Calculated properties

monoclinic InScYN3 (Cm) (+3% shear strain between [001] and [010]) was studied in r²SCAN, where its average nearest-neighbor distance equals 2.281 Å, its distance from scandium to the closest atom in its first coordination shell equals 2.227 Å and its largest Sc–ligand distance in the first coordination shell equals 2.439 Å.

Within PBE, orthorhombic CaCl2 (Pnnm) (+2.4% biaxial strain in the (010) plane, other dimensions held) is found to have an average nearest-neighbor distance of 2.801 Å, a distance from chlorine to the closest atom in its first coordination shell of 2.801 Å and a largest Cl–ligand distance in the first coordination shell of 2.820 Å.

Within PBEsol, monoclinic InSc2Y3N6 (Cm) (+2% biaxial strain in the (001) plane, other dimensions held) is found to have an average nearest-neighbor distance of 2.310 Å, a distance from indium to the closest atom in its first coordination shell of 2.302 Å and a largest In–ligand distance in the first coordination shell of 2.582 Å.

hexagonal Mo2W5N7 (P-6m2) (+4.5% shear strain between [0001] and [11-20]) was studied in PBEsol, where its average nearest-neighbor distance equals 2.129 Å, its distance from nitrogen to the closest atom in its first coordination shell equals 2.108 Å and its largest N–ligand distance in the first coordination shell equals 2.319 Å.

trigonal Ag4ClI3 (P3m1) (+1.5% shear strain between [1-100] and [0001]) was studied in PBE+D3(BJ), where its average nearest-neighbor distance equals 2.779 Å, its distance from iodine to the closest atom in its first coordination shell equals 2.815 Å and its largest I–ligand distance in the first coordination shell equals 2.934 Å.

monoclinic PbGeSi2O8 (Pm) (on the lattice of WGeSi2O8) was studied in PBE, where its average nearest-neighbor distance equals 1.829 Å and its average of the 6 shortest interatomic distances from the Pb site equals 2.105 Å.

wurtzite-derived ZnSiN2 (+6.75% shear strain between [010] and [001]) was studied in PBE, where its average nearest-neighbor distance equals 1.826 Å, its distance from nitrogen to the closest atom in its first coordination shell equals 1.733 Å and its largest N–ligand distance in the first coordination shell equals 1.774 Å.

FeO (Fm-3m) (+4.5% uniaxial strain along [111], other dimensions held) was studied in PBEsol, where its average nearest-neighbor distance equals 2.157 Å, its distance from iron to the closest atom in its first coordination shell equals 2.157 Å and its largest Fe–ligand distance in the first coordination shell equals 2.157 Å.